Relaxed structures from a DFT study of these cases:
- a 2-atom Sb cluster on 4H-SiC(0001), with one H on each top Si atom
- a single Sb adatom on 4H-SiC(0001), with one H on each top Si atom
- a 3-atom Sb cluster on 4H-SiC(0001), with one H on each top Si atom
- a 4-atom Sb cluster on 4H-SiC(0001), with one H on each top Si atom
- a 5-atom Sb cluster on 4H-SiC(0001), with one H on each top Si atom
- a 6-atom Sb cluster on 4H-SiC(0001), with one H on each top Si atom

They can include metastable forms and reference structures, such as a clean host or a free molecule. Learned potentials proposed many of the starting structures, and made any amorphous part.

A slab (C48H24Sb5Si48, net moment 1 μB), relaxed in r2SCAN+rVV10 with the first 36 atoms held:
125
Lattice="10.6518 0 0 -5.3259 9.2248 0 0 0 29.3" pbc="T T F"
H 0 0 2
H 5.326 0 2
H 2.663 1.537 2
H 7.989 1.537 2
H 0 3.075 2
H 5.326 3.075 2
H -2.663 4.612 2
H 2.663 4.612 2
H 0 6.15 2
H 5.326 6.15 2
H -2.663 7.687 2
H 2.663 7.687 2
C 0 0 3.098
C 5.326 0 3.098
C 2.663 1.537 3.098
C 7.989 1.537 3.098
C 0 3.075 3.098
C 5.326 3.075 3.098
C -2.663 4.612 3.098
C 2.663 4.612 3.098
C 0 6.15 3.098
C 5.326 6.15 3.098
C -2.663 7.687 3.098
C 2.663 7.687 3.098
Si 3.551 0 3.729
Si 8.876 0 3.729
Si 0.888 1.537 3.729
Si 6.214 1.537 3.729
Si -1.775 3.075 3.729
Si 3.551 3.075 3.729
Si 0.888 4.612 3.729
Si 6.214 4.612 3.729
Si -1.775 6.15 3.729
Si 3.551 6.15 3.729
Si -4.438 7.687 3.729
Si 0.888 7.687 3.729
C 3.551 -0.001 5.617
C 8.877 -0.001 5.617
C 0.888 1.537 5.617
C 6.214 1.537 5.617
C -1.775 3.074 5.617
C 3.551 3.074 5.617
C 0.888 4.612 5.617
C 6.214 4.612 5.617
C -1.775 6.149 5.617
C 3.551 6.149 5.617
C -4.438 7.687 5.617
C 0.888 7.687 5.617
Si 2.663 1.536 6.245
Si 7.988 1.536 6.245
Si 0 3.074 6.245
Si 5.326 3.073 6.245
Si -2.663 4.611 6.245
Si 2.663 4.611 6.245
Si 0 6.148 6.245
Si 5.326 6.149 6.245
Si -2.663 7.686 6.245
Si 2.663 7.686 6.245
Si -5.326 9.223 6.245
Si 0 9.223 6.245
C 2.663 1.535 8.129
C 7.988 1.535 8.129
C 0 3.073 8.129
C 5.325 3.073 8.129
C 2.662 4.611 8.128
C 7.989 4.61 8.129
C 0 6.148 8.129
C 5.325 6.148 8.129
C -2.664 7.686 8.129
C 2.662 7.685 8.129
C 0 9.223 8.13
C 5.326 9.223 8.129
Si 4.437 1.535 8.764
Si 9.763 1.534 8.763
Si 1.775 3.072 8.763
Si 7.101 3.073 8.763
Si -0.889 4.61 8.764
Si 4.437 4.61 8.763
Si 1.775 6.147 8.764
Si 7.101 6.147 8.763
Si -0.889 7.685 8.764
Si 4.437 7.685 8.763
Si -3.552 9.222 8.764
Si 1.774 9.222 8.765
C 4.438 1.535 10.657
C 9.764 1.535 10.655
C 1.777 3.073 10.654
C 7.101 3.074 10.656
C -0.887 4.611 10.656
C 4.437 4.611 10.654
C 1.776 6.148 10.656
C 7.101 6.148 10.656
C -0.888 7.686 10.656
C 4.438 7.687 10.655
C -3.551 9.224 10.657
C 1.775 9.223 10.659
Si 2.663 1.537 11.274
Si 7.989 1.538 11.27
Si 0.002 3.073 11.269
Si 5.327 3.075 11.269
Si -2.662 4.612 11.276
Si 2.663 4.611 11.274
Si 0.001 6.149 11.27
Si 5.325 6.149 11.269
Si -2.663 7.686 11.27
Si 2.664 7.686 11.274
Si 0 9.224 11.274
Si 5.325 9.224 11.274
H 2.662 1.537 12.766
H 7.988 1.542 12.765
H 0.007 3.067 12.759
H 5.329 3.074 12.763
H -2.663 4.611 12.768
H 2.663 4.61 12.766
H 0.003 6.152 12.761
H 5.32 6.152 12.759
H -2.663 7.685 12.764
H 2.664 7.684 12.766
H -0.002 9.222 12.767
H 5.324 9.223 12.766
Sb -0.267 4.484 15.728
Sb 8.588 2.493 15.827
Sb 6.017 3.617 15.826
Sb 6.276 6.261 15.794
Sb -1.673 6.817 15.857

A slab (C48H24Sb5Si48, net moment 1 μB), relaxed in r2SCAN+rVV10 with the first 36 atoms held:
125
Lattice="10.6518 0 0 -5.3259 9.2248 0 0 0 29.3" pbc="T T F"
H 0 0 2
H 5.326 0 2
H 2.663 1.537 2
H 7.989 1.537 2
H 0 3.075 2
H 5.326 3.075 2
H -2.663 4.612 2
H 2.663 4.612 2
H 0 6.15 2
H 5.326 6.15 2
H -2.663 7.687 2
H 2.663 7.687 2
C 0 0 3.098
C 5.326 0 3.098
C 2.663 1.537 3.098
C 7.989 1.537 3.098
C 0 3.075 3.098
C 5.326 3.075 3.098
C -2.663 4.612 3.098
C 2.663 4.612 3.098
C 0 6.15 3.098
C 5.326 6.15 3.098
C -2.663 7.687 3.098
C 2.663 7.687 3.098
Si 3.551 0 3.729
Si 8.876 0 3.729
Si 0.888 1.537 3.729
Si 6.214 1.537 3.729
Si -1.775 3.075 3.729
Si 3.551 3.075 3.729
Si 0.888 4.612 3.729
Si 6.214 4.612 3.729
Si -1.775 6.15 3.729
Si 3.551 6.15 3.729
Si -4.438 7.687 3.729
Si 0.888 7.687 3.729
C 3.55 0 5.617
C 8.876 0 5.617
C 0.888 1.538 5.617
C 6.213 1.537 5.617
C -1.776 3.075 5.617
C 3.551 3.075 5.616
C 0.887 4.612 5.617
C 6.214 4.612 5.617
C -1.776 6.15 5.617
C 3.55 6.15 5.617
C -4.438 7.687 5.617
C 0.887 7.687 5.617
Si 0 0 6.245
Si 5.326 -0.001 6.245
Si 2.663 1.537 6.245
Si 7.988 1.537 6.245
Si -0.001 3.075 6.245
Si 5.326 3.074 6.245
Si -2.663 4.612 6.246
Si 2.663 4.612 6.245
Si 0 6.149 6.245
Si 5.326 6.149 6.245
Si -2.663 7.687 6.246
Si 2.663 7.687 6.245
C -0.001 0 8.129
C 5.325 0 8.129
C 2.662 1.538 8.128
C 7.988 1.537 8.128
C -0.001 3.075 8.128
C 5.325 3.074 8.128
C -2.664 4.612 8.13
C 2.662 4.612 8.128
C -0.001 6.149 8.129
C 5.325 6.149 8.128
C -2.664 7.687 8.13
C 2.662 7.687 8.129
Si 1.775 0 8.764
Si 7.1 0 8.764
Si 4.437 1.536 8.763
Si 9.763 1.538 8.762
Si 1.774 3.074 8.763
Si 7.1 3.074 8.763
Si -0.889 4.612 8.764
Si 4.438 4.612 8.762
Si 1.774 6.149 8.762
Si 7.1 6.149 8.764
Si -0.889 7.687 8.764
Si 4.438 7.687 8.762
C 1.774 0 10.656
C 7.1 0 10.656
C 4.435 1.536 10.654
C 9.762 1.539 10.653
C 1.773 3.074 10.654
C 7.1 3.074 10.656
C -0.89 4.612 10.658
C 4.436 4.611 10.652
C 1.773 6.15 10.654
C 7.098 6.149 10.656
C -0.89 7.687 10.657
C 4.437 7.687 10.654
Si 5.324 0 11.274
Si 10.649 0.002 11.268
Si 2.662 1.538 11.274
Si 7.988 1.537 11.274
Si -0.001 3.074 11.273
Si 5.323 3.074 11.268
Si 2.661 4.611 11.267
Si 7.986 4.612 11.273
Si -0.001 6.149 11.272
Si 5.323 6.148 11.274
Si -2.666 7.687 11.272
Si 2.663 7.686 11.267
H -0.006 0.01 12.757
H 5.324 0.004 12.765
H 2.662 1.54 12.764
H 7.989 1.536 12.766
H 0.002 3.073 12.764
H 5.32 3.071 12.758
H 2.661 4.615 12.76
H 7.983 4.613 12.766
H 5.317 6.14 12.765
H -0.002 6.15 12.765
H -2.664 7.685 12.764
H 2.662 7.684 12.762
Sb 3.439 7.649 15.749
Sb -4.576 8.08 15.665
Sb 5.384 3.661 15.822
Sb 3.01 4.875 15.8
Sb 7.279 5.639 15.931

A slab (C48H24Sb5Si48, net moment 1 μB), relaxed in r2SCAN+rVV10 with the first 36 atoms held:
125
Lattice="10.6518 0 0 -5.3259 9.2248 0 0 0 29.3" pbc="T T F"
H 0 0 2
H 5.326 0 2
H 2.663 1.537 2
H 7.989 1.537 2
H 0 3.075 2
H 5.326 3.075 2
H -2.663 4.612 2
H 2.663 4.612 2
H 0 6.15 2
H 5.326 6.15 2
H -2.663 7.687 2
H 2.663 7.687 2
C 0 0 3.098
C 5.326 0 3.098
C 2.663 1.537 3.098
C 7.989 1.537 3.098
C 0 3.075 3.098
C 5.326 3.075 3.098
C -2.663 4.612 3.098
C 2.663 4.612 3.098
C 0 6.15 3.098
C 5.326 6.15 3.098
C -2.663 7.687 3.098
C 2.663 7.687 3.098
Si 3.551 0 3.729
Si 8.876 0 3.729
Si 0.888 1.537 3.729
Si 6.214 1.537 3.729
Si -1.775 3.075 3.729
Si 3.551 3.075 3.729
Si 0.888 4.612 3.729
Si 6.214 4.612 3.729
Si -1.775 6.15 3.729
Si 3.551 6.15 3.729
Si -4.438 7.687 3.729
Si 0.888 7.687 3.729
C 3.551 0 5.617
C 8.877 0 5.617
C 0.888 1.537 5.617
C 6.214 1.538 5.617
C -1.775 3.075 5.617
C 3.551 3.075 5.617
C 0.888 4.612 5.617
C 6.214 4.612 5.617
C -1.775 6.15 5.617
C 3.551 6.15 5.617
C -4.438 7.687 5.617
C 0.888 7.687 5.617
Si 0 -0.001 6.245
Si 5.326 0 6.245
Si 2.663 1.537 6.245
Si 7.989 1.537 6.245
Si 0 3.075 6.245
Si 5.326 3.075 6.246
Si -2.663 4.612 6.245
Si 2.663 4.612 6.246
Si 0 6.15 6.245
Si 5.326 6.149 6.245
Si -2.663 7.687 6.245
Si 2.663 7.687 6.246
C 0 0 8.128
C 5.326 0 8.128
C 2.663 1.538 8.129
C 7.989 1.537 8.129
C 0 3.075 8.129
C 5.326 3.075 8.129
C -2.663 4.612 8.129
C 2.663 4.612 8.13
C 0 6.15 8.129
C 5.326 6.15 8.129
C -2.663 7.687 8.129
C 2.663 7.687 8.129
Si 1.775 0 8.763
Si 7.101 -0.001 8.763
Si -0.887 1.537 8.763
Si 4.438 1.537 8.764
Si 1.775 3.075 8.764
Si 7.101 3.075 8.764
Si -0.888 4.612 8.763
Si 4.438 4.612 8.764
Si -3.551 6.149 8.764
Si 1.775 6.15 8.764
Si -0.887 7.687 8.763
Si 4.438 7.687 8.764
C 1.774 0.001 10.654
C -0.887 1.537 10.654
C 4.437 1.536 10.656
C 1.775 3.075 10.658
C 7.101 3.074 10.655
C -0.89 4.612 10.655
C 4.437 4.612 10.656
C 1.775 6.149 10.658
C 7.101 6.149 10.655
C -0.888 7.687 10.654
C 4.437 7.687 10.656
C 1.774 9.223 10.654
Si 0 0 11.274
Si 5.326 -0.001 11.274
Si 2.662 1.536 11.275
Si 7.989 1.535 11.269
Si -0.002 3.075 11.271
Si 5.325 3.074 11.27
Si 2.663 4.612 11.275
Si 7.987 4.612 11.277
Si -0.002 6.149 11.27
Si 5.325 6.15 11.27
Si -2.664 7.689 11.269
Si 2.662 7.687 11.274
H 0.001 0 12.766
H 2.663 1.535 12.766
H 7.99 1.528 12.758
H -0.004 3.078 12.764
H 5.322 3.074 12.762
H 2.665 4.612 12.767
H 7.988 4.612 12.768
H -0.005 6.147 12.764
H 5.323 6.149 12.762
H -2.662 7.696 12.758
H 2.662 7.689 12.766
H 0.001 9.223 12.765
Sb 7.073 2.38 15.754
Sb -1.039 3.201 15.834
Sb -1.039 6.011 15.822
Sb -3.57 6.845 15.753
Sb 5.495 4.612 15.872

A slab (C48H24Sb5Si48, net moment 1 μB), relaxed in r2SCAN+rVV10 with the first 36 atoms held:
125
Lattice="10.6518 0 0 -5.3259 9.2248 0 0 0 29.3" pbc="T T F"
H 0 0 2
H 5.326 0 2
H 2.663 1.537 2
H 7.989 1.537 2
H 0 3.075 2
H 5.326 3.075 2
H -2.663 4.612 2
H 2.663 4.612 2
H 0 6.15 2
H 5.326 6.15 2
H -2.663 7.687 2
H 2.663 7.687 2
C 0 0 3.098
C 5.326 0 3.098
C 2.663 1.537 3.098
C 7.989 1.537 3.098
C 0 3.075 3.098
C 5.326 3.075 3.098
C -2.663 4.612 3.098
C 2.663 4.612 3.098
C 0 6.15 3.098
C 5.326 6.15 3.098
C -2.663 7.687 3.098
C 2.663 7.687 3.098
Si 3.551 0 3.729
Si 8.876 0 3.729
Si 0.888 1.537 3.729
Si 6.214 1.537 3.729
Si -1.775 3.075 3.729
Si 3.551 3.075 3.729
Si 0.888 4.612 3.729
Si 6.214 4.612 3.729
Si -1.775 6.15 3.729
Si 3.551 6.15 3.729
Si -4.438 7.687 3.729
Si 0.888 7.687 3.729
C 3.551 0 5.617
C 8.877 0 5.617
C 0.888 1.537 5.617
C 6.214 1.537 5.617
C -1.775 3.075 5.617
C 3.551 3.075 5.617
C 0.888 4.612 5.617
C 6.214 4.612 5.617
C -1.775 6.15 5.617
C 3.551 6.15 5.617
C -4.438 7.687 5.617
C 0.888 7.687 5.617
Si 0 -0.001 6.245
Si 5.326 -0.001 6.245
Si 2.663 1.537 6.245
Si 7.989 1.537 6.245
Si 0 3.075 6.245
Si 5.326 3.074 6.245
Si -2.663 4.612 6.245
Si 2.663 4.612 6.245
Si 0 6.149 6.245
Si 5.326 6.149 6.245
Si -2.663 7.687 6.245
Si 2.663 7.687 6.245
C 0 -0.001 8.128
C 5.326 -0.001 8.129
C 2.663 1.537 8.128
C 7.989 1.537 8.128
C 0.001 3.075 8.128
C 5.326 3.075 8.129
C -2.663 4.612 8.128
C 2.663 4.612 8.128
C 0 6.149 8.129
C 5.326 6.15 8.128
C -2.663 7.687 8.129
C 2.664 7.687 8.128
Si 1.775 0 8.763
Si -0.887 1.537 8.762
Si 4.438 1.537 8.762
Si 1.776 3.074 8.764
Si 7.101 3.075 8.762
Si -0.888 4.612 8.763
Si 4.438 4.612 8.762
Si -3.551 6.149 8.763
Si 1.776 6.149 8.763
Si -0.888 7.686 8.764
Si 4.439 7.687 8.763
Si 1.775 9.224 8.762
C 1.775 0 10.654
C -0.885 1.536 10.652
C 4.438 1.536 10.654
C 1.776 3.074 10.657
C 7.101 3.074 10.656
C -0.888 4.611 10.655
C 4.438 4.613 10.654
C 1.776 6.149 10.654
C 7.101 6.148 10.654
C -0.888 7.686 10.657
C 4.439 7.687 10.656
C 1.776 9.223 10.653
Si 0.001 0 11.272
Si 5.326 0 11.272
Si 2.664 1.536 11.272
Si 7.991 1.535 11.265
Si 0 3.074 11.272
Si 5.324 3.075 11.267
Si -2.663 4.612 11.273
Si 2.663 4.612 11.272
Si 0.002 6.148 11.271
Si 5.326 6.149 11.272
Si -2.665 7.687 11.27
Si 2.663 7.686 11.271
H 0.001 0.002 12.763
H 5.328 0.003 12.763
H 2.667 1.532 12.764
H 8 1.532 12.756
H -0.003 3.072 12.763
H 5.319 3.078 12.758
H 2.665 4.614 12.763
H 7.988 4.611 12.764
H 0.007 6.144 12.762
H 5.328 6.147 12.763
H -2.672 7.69 12.76
H 2.659 7.688 12.763
Sb 6.47 1.791 15.457
Sb -1.021 7.535 15.49
Sb 1.663 8.262 16.055
Sb 3.816 1.013 16.204
Sb 6.005 0.85 18.058

A slab (C48H24Sb5Si48, net moment 1 μB), relaxed in r2SCAN+rVV10 with the first 36 atoms held:
125
Lattice="10.6518 0 0 -5.3259 9.2248 0 0 0 29.3" pbc="T T F"
H 0 0 2
H 5.326 0 2
H 2.663 1.537 2
H 7.989 1.537 2
H 0 3.075 2
H 5.326 3.075 2
H -2.663 4.612 2
H 2.663 4.612 2
H 0 6.15 2
H 5.326 6.15 2
H -2.663 7.687 2
H 2.663 7.687 2
C 0 0 3.098
C 5.326 0 3.098
C 2.663 1.537 3.098
C 7.989 1.537 3.098
C 0 3.075 3.098
C 5.326 3.075 3.098
C -2.663 4.612 3.098
C 2.663 4.612 3.098
C 0 6.15 3.098
C 5.326 6.15 3.098
C -2.663 7.687 3.098
C 2.663 7.687 3.098
Si 3.551 0 3.729
Si 8.876 0 3.729
Si 0.888 1.537 3.729
Si 6.214 1.537 3.729
Si -1.775 3.075 3.729
Si 3.551 3.075 3.729
Si 0.888 4.612 3.729
Si 6.214 4.612 3.729
Si -1.775 6.15 3.729
Si 3.551 6.15 3.729
Si -4.438 7.687 3.729
Si 0.888 7.687 3.729
C 8.877 0 5.617
C 0.888 1.536 5.617
C 6.214 1.537 5.617
C -1.775 3.075 5.617
C 3.551 3.074 5.617
C 0.888 4.612 5.617
C 6.213 4.613 5.617
C -1.775 6.149 5.617
C 3.55 6.149 5.617
C -4.439 7.687 5.617
C 0.888 7.686 5.617
C -1.775 9.224 5.617
Si 0 -0.001 6.245
Si 5.326 0 6.245
Si 2.663 1.536 6.245
Si 7.989 1.537 6.245
Si 0 3.074 6.244
Si 5.326 3.075 6.245
Si -2.664 4.612 6.244
Si 2.663 4.612 6.245
Si 0 6.149 6.245
Si 5.325 6.15 6.246
Si -2.663 7.687 6.245
Si 2.663 7.687 6.245
C 0 -0.001 8.129
C 2.663 1.536 8.128
C 7.989 1.537 8.128
C 0 3.074 8.128
C 5.326 3.075 8.128
C -2.664 4.612 8.128
C 2.663 4.612 8.128
C 0 6.149 8.129
C 5.325 6.15 8.129
C -2.663 7.686 8.128
C 2.663 7.686 8.129
C 0 9.223 8.128
Si 7.101 -0.001 8.763
Si -0.888 1.537 8.762
Si 4.438 1.537 8.761
Si 1.776 3.074 8.761
Si 7.101 3.074 8.763
Si -0.888 4.612 8.762
Si 4.438 4.612 8.764
Si 1.775 6.149 8.765
Si 7.1 6.15 8.763
Si -0.888 7.686 8.762
Si 4.438 7.687 8.765
Si -3.551 9.224 8.764
C 7.101 0 10.655
C -0.887 1.537 10.654
C 4.437 1.538 10.651
C 1.778 3.075 10.653
C 7.101 3.075 10.655
C -0.887 4.614 10.655
C 4.438 4.611 10.657
C -3.551 6.15 10.655
C 1.775 6.15 10.658
C -0.888 7.685 10.653
C 4.438 7.686 10.658
C -3.55 9.224 10.657
Si 0 0 11.272
Si 5.323 0 11.267
Si 2.664 1.537 11.27
Si 7.989 1.537 11.272
Si 0.002 3.074 11.262
Si 5.326 3.073 11.27
Si -2.664 4.612 11.268
Si 2.662 4.612 11.272
Si 5.326 6.149 11.273
Si 0 6.151 11.275
Si -2.662 7.686 11.272
Si 2.663 7.688 11.274
H -0.002 0.003 12.764
H 5.312 0.002 12.757
H 2.666 1.541 12.762
H 7.99 1.538 12.764
H 0.013 3.07 12.753
H 5.325 3.067 12.763
H -2.666 4.617 12.759
H 2.662 4.608 12.763
H -0.003 6.144 12.767
H 5.328 6.148 12.764
H -2.659 7.687 12.763
H 2.665 7.692 12.767
Sb 6.604 0.098 15.548
Sb -1.392 3.216 15.482
Sb 6.457 2.901 15.973
Sb 9.29 0.488 16.362
Sb 8.394 2.612 18.081

A slab (C48H24Sb5Si48, net moment 1 μB), relaxed in PBEsol with the first 36 atoms held:
125
Lattice="10.6518 0 0 -5.3259 9.2248 0 0 0 29.3" pbc="T T F"
H 0 0 2
H 5.326 0 2
H 2.663 1.537 2
H 7.989 1.537 2
H 0 3.075 2
H 5.326 3.075 2
H -2.663 4.612 2
H 2.663 4.612 2
H 0 6.15 2
H 5.326 6.15 2
H -2.663 7.687 2
H 2.663 7.687 2
C 0 0 3.098
C 5.326 0 3.098
C 2.663 1.537 3.098
C 7.989 1.537 3.098
C 0 3.075 3.098
C 5.326 3.075 3.098
C -2.663 4.612 3.098
C 2.663 4.612 3.098
C 0 6.15 3.098
C 5.326 6.15 3.098
C -2.663 7.687 3.098
C 2.663 7.687 3.098
Si 3.551 0 3.729
Si 8.876 0 3.729
Si 0.888 1.537 3.729
Si 6.214 1.537 3.729
Si -1.775 3.075 3.729
Si 3.551 3.075 3.729
Si 0.888 4.612 3.729
Si 6.214 4.612 3.729
Si -1.775 6.15 3.729
Si 3.551 6.15 3.729
Si -4.438 7.687 3.729
Si 0.888 7.687 3.729
C 3.551 0 5.617
C 8.877 0 5.617
C 0.888 1.537 5.617
C 6.214 1.537 5.617
C -1.775 3.075 5.617
C 3.551 3.075 5.617
C 0.888 4.612 5.617
C 6.214 4.612 5.617
C -1.775 6.15 5.617
C 3.551 6.15 5.617
C -4.438 7.687 5.617
C 0.888 7.687 5.618
Si 0 0 6.247
Si 5.327 0 6.247
Si 2.663 1.538 6.246
Si 7.989 1.537 6.247
Si 0 3.075 6.247
Si 5.326 3.075 6.247
Si -2.663 4.612 6.247
Si 2.663 4.613 6.247
Si 0 6.15 6.247
Si 5.327 6.15 6.247
Si -2.663 7.687 6.247
Si 2.664 7.687 6.247
C 0 0 8.132
C 5.327 0 8.132
C 2.663 1.537 8.131
C 7.989 1.538 8.131
C 0 3.075 8.131
C 5.327 3.075 8.131
C -2.663 4.613 8.132
C 2.664 4.613 8.132
C 0 6.15 8.132
C 5.327 6.15 8.131
C -2.663 7.687 8.132
C 2.664 7.688 8.132
Si 1.776 0 8.767
Si 7.102 0 8.767
Si -0.887 1.538 8.766
Si 4.438 1.537 8.766
Si 1.776 3.075 8.766
Si 7.102 3.075 8.767
Si -0.888 4.612 8.767
Si 4.439 4.613 8.766
Si -3.551 6.15 8.768
Si 1.776 6.15 8.767
Si -0.887 7.687 8.767
Si 4.439 7.687 8.768
C 1.775 -0.001 10.659
C 7.102 0.001 10.661
C -0.889 1.538 10.657
C 4.438 1.536 10.658
C 1.775 3.073 10.659
C 7.102 3.075 10.66
C -0.887 4.612 10.661
C 4.44 4.613 10.659
C -3.551 6.15 10.66
C 1.776 6.15 10.662
C -0.888 7.687 10.66
C 4.439 7.687 10.661
Si 0 0.002 11.275
Si 5.326 0 11.277
Si 2.663 1.536 11.276
Si 7.99 1.538 11.278
Si -0.001 3.074 11.276
Si 5.326 3.074 11.273
Si -2.663 4.613 11.278
Si 2.664 4.611 11.273
Si 5.327 6.15 11.286
Si 0 6.15 11.277
Si -2.663 7.687 11.278
Si 2.665 7.689 11.276
H -0.001 0.007 12.779
H 5.326 0.002 12.78
H 2.664 1.536 12.78
H 7.99 1.538 12.781
H 0 3.071 12.78
H 5.325 3.07 12.78
H -2.665 4.615 12.784
H 2.664 4.607 12.783
H 5.327 6.149 12.791
H 0 6.15 12.782
H -2.664 7.688 12.783
H 2.669 7.691 12.786
Sb 5.583 3.733 15.735
Sb 3.201 4.928 15.729
Sb -4.466 8.237 15.717
Sb 3.58 7.658 15.816
Sb 7.279 5.81 16.198

A slab (C48H24Sb5Si48, net moment 1 μB), relaxed in rev-vdW-DF2 with the first 36 atoms held:
125
Lattice="10.6518 0 0 -5.3259 9.2248 0 0 0 29.3" pbc="T T F"
H 0 0 2
H 5.326 0 2
H 2.663 1.537 2
H 7.989 1.537 2
H 0 3.075 2
H 5.326 3.075 2
H -2.663 4.612 2
H 2.663 4.612 2
H 0 6.15 2
H 5.326 6.15 2
H -2.663 7.687 2
H 2.663 7.687 2
C 0 0 3.098
C 5.326 0 3.098
C 2.663 1.537 3.098
C 7.989 1.537 3.098
C 0 3.075 3.098
C 5.326 3.075 3.098
C -2.663 4.612 3.098
C 2.663 4.612 3.098
C 0 6.15 3.098
C 5.326 6.15 3.098
C -2.663 7.687 3.098
C 2.663 7.687 3.098
Si 3.551 0 3.729
Si 8.876 0 3.729
Si 0.888 1.537 3.729
Si 6.214 1.537 3.729
Si -1.775 3.075 3.729
Si 3.551 3.075 3.729
Si 0.888 4.612 3.729
Si 6.214 4.612 3.729
Si -1.775 6.15 3.729
Si 3.551 6.15 3.729
Si -4.438 7.687 3.729
Si 0.888 7.687 3.729
C 3.551 0 5.624
C 8.877 0 5.624
C 0.888 1.537 5.624
C 6.214 1.537 5.624
C -1.775 3.075 5.624
C 3.551 3.075 5.624
C 0.888 4.612 5.624
C 6.214 4.612 5.624
C -1.775 6.15 5.624
C 3.551 6.149 5.624
C -4.438 7.687 5.624
C 0.888 7.687 5.624
Si 0 0 6.259
Si 5.326 -0.001 6.259
Si 2.663 1.537 6.259
Si 7.989 1.537 6.259
Si 0 3.075 6.259
Si 5.326 3.074 6.259
Si -2.663 4.612 6.26
Si 2.663 4.612 6.259
Si 0 6.149 6.259
Si 5.326 6.15 6.259
Si -2.663 7.687 6.26
Si 2.663 7.687 6.26
C 0 0 8.149
C 5.326 -0.001 8.15
C 2.663 1.537 8.149
C 7.989 1.537 8.149
C 0 3.075 8.149
C 5.326 3.074 8.149
C 2.663 4.612 8.15
C 5.326 6.149 8.149
C -2.663 4.612 8.15
C 0 6.149 8.15
C -2.663 7.687 8.15
C 2.663 7.687 8.15
Si 1.776 0 8.79
Si 7.101 0 8.79
Si -0.888 1.538 8.788
Si 4.438 1.536 8.79
Si 1.775 3.074 8.79
Si 7.101 3.075 8.789
Si -0.887 4.612 8.791
Si 4.439 4.612 8.788
Si -3.551 6.149 8.79
Si 1.775 6.149 8.789
Si -0.887 7.687 8.79
Si 4.439 7.687 8.79
C 1.775 -0.001 10.689
C 7.101 0 10.69
C -0.889 1.539 10.685
C 4.437 1.535 10.688
C 1.775 3.072 10.69
C 7.101 3.074 10.688
C -0.887 4.612 10.692
C 4.438 4.611 10.686
C -3.551 6.149 10.691
C 1.775 6.149 10.69
C -0.887 7.687 10.69
C 4.439 7.686 10.689
Si -0.001 0.002 11.309
Si 5.326 -0.001 11.315
Si 2.663 1.536 11.316
Si 7.99 1.538 11.312
Si 0 3.074 11.315
Si 5.325 3.073 11.308
Si 2.663 4.61 11.308
Si 7.988 4.612 11.312
Si 0 6.149 11.315
Si 5.325 6.148 11.317
Si -2.663 7.687 11.312
Si 2.664 7.687 11.31
H -0.002 0.015 12.808
H 5.326 0 12.817
H 2.66 1.532 12.819
H 7.993 1.539 12.814
H 0 3.072 12.816
H 5.324 3.068 12.809
H 2.661 4.61 12.812
H 7.987 4.611 12.816
H 5.321 6.14 12.817
H 0.002 6.15 12.817
H -2.659 7.689 12.813
H 2.664 7.686 12.815
Sb -4.494 8.111 15.695
Sb 5.442 3.635 15.782
Sb 3.053 4.871 15.824
Sb 3.504 7.651 15.82
Sb 7.344 5.637 15.959
